Computed values

Q: What does r²SCAN give for a neutral P monovacancy (V_P) in zuktamrurite (FeP2) (P-rich limit, 24-atom supercell)?
A: The energy of formation is 3.42 eV.

Q: What does PET-OMat-S (machine-learned potential) give for the neutral Si self-interstitial (Si_i) in β-Si3N4 (P63/m) (Si-rich limit, 28-atom supercell)?
A: The energy of formation is 6.25 eV.

Q: What does PET-OMAD-S (machine-learned potential) give for a neutral Te monovacancy (V_Te) (site 3 of 6) in Mo4SSeTe6 (Pm) (vs. pure elements, 24 atoms/cell) (remark: doubtful: it includes the strain energy of another functional's geometry)?
A: The energy of formation is 2.51 eV.

Q: What does GGA-PBEsol give for a neutral O monovacancy (V_O) (next to 4 Mg and 2 Zn) in MgZnO2 (P4/mmm) (vs. pure elements, 32 atoms/cell)?
A: The energy of formation is 5.65 eV.

Task: estimate the GGA-PBEsol result for a neutral N monovacancy (V_N) (site 3 of 4) in HfTi5N6 (P2/m) (vs. pure elements, 24 atoms/cell).
Answer: energy of formation 2.95 eV

Q: What does rVV10 give for a neutral Te antisite on the Bi site (Te_Bi) (site 2 of 2) in GeBi2Sb2Te7 (P3m1) (vs. pure elements, 36 atoms/cell)?
A: The energy of formation is 1.28 eV.

Task: estimate the PET-OMat-S (machine-learned potential) result for a neutral Al-on-Sb antisite in Al2AsSb (R3m) (28-atom cell, from the pure elements).
Answer: energy of formation 2.24 eV

Task: estimate the r²SCAN result for a neutral Si monovacancy (V_Si) in Ta2Si (Fm-3m) (Si-rich limit, 24-atom supercell) (remark: doubtful: it includes the strain energy of another functional's geometry).
Answer: energy of formation 2.94 eV